Calculated properties

Se4 Sn1 W1 [P$\bar{6}$m2] by PBEsol (remark: doubtful: the average over energy may be far from the value at the Fermi level itself, and can even change the other way) → DOS near E$_F$ (about ±0.4 eV) 0.296 states/eV per atom
C2 Hf1 Nb1 [Pmmn] by r2SCAN (remark: doubtful: it includes the strain energy of another functional's geometry) → formation energy -0.93 eV atom⁻¹